Compound  System  Functional  Remark  Result
the reaction SiHOC(CH3)(CHC(CH3)(O))* → acac* + SiH* on Rh(111)  acac: acetylacetonate  harmonic transition-state theory on r2SCAN+rVV10//rev-vdW-DF2  the same calculation in rev-vdW-DF2 missed its lab check on barriers; the saddle has no imaginary mode on a rigid slab; the slab's lower magnetic state isn't used  log10(kf/s⁻¹) at 200 °C 5.0; log10(kf/s⁻¹) at 300 °C 6.3; log10(kf/s⁻¹) at 400 °C 7.3; log10(k_rev/s⁻¹) at 300 °C, per site at unit coverages 8.7
surface reaction CH3NH* → CH3N* + H* on the Si-terminated MnP-type RhSi(011) surface (axes b < a < c)  -  harmonic transition-state theory on RPBE//rev-vdW-DF2  -  log10(kf/s⁻¹) at 200 °C -5.9; log10(kf/s⁻¹) at 300 °C -2.7; log10(kf/s⁻¹) at 400 °C -0.5; log10(k_rev/s⁻¹) at 300 °C, per site at unit coverages 8.2
the reaction WOF4* → WF4* + O* on Si-terminated tetragonal WSi2(112)  -  harmonic transition-state theory on RPBE//rev-vdW-DF2  a lower path, on which other bonds change too, may exist; only an estimate, as no saddle converged  log10(kf/s⁻¹) at 200 °C -8.8; log10(kf/s⁻¹) at 300 °C -5.2; log10(kf/s⁻¹) at 400 °C -2.7; log10 of the reactive sticking probability at 300 °C -21.7
Ta(NH3)F2* dissociation to Ta(NH3)F* + F* over ε-TaN(10-11) with N termination  -  harmonic transition-state theory on optB88-vdW//rev-vdW-DF2  the same calculation in rev-vdW-DF2 missed its lab check on barriers  log10(kf/s⁻¹) at 200 °C 3.7; log10(kf/s⁻¹) at 300 °C 5.3; log10(kf/s⁻¹) at 400 °C 6.5; log10(k_rev/s⁻¹) at 300 °C, per site at unit coverages 2.7